Task: estimate the r²SCAN+rVV10 with independent particles and HSE06's gap, at 157 nm result for AlF₃He [Pm3̄m, no. 221] (gap: HSE06, wavelength: 157, thickness: 500).
Answer: index of refraction at λ = 157 nm (if hν is below the direct bandgap) 1.42 and double refraction at 157 nm (if that is longer than the direct-gap wavelength) 0.000